First-principles data

According to GGA-PBE, tetragonal Ba2CuTeO6 (I4/m) has a largest atom-resolved magnetic moment of 0.52 μ_B, a μ_0M_s of 0.00 T and an energy by which FM order is favored over the best competing order of -23 meV per magnetic atom.
According to r²SCAN+U, Ba2NdFeO5 (Ima2) has a volume of 16.1 Å³/atom.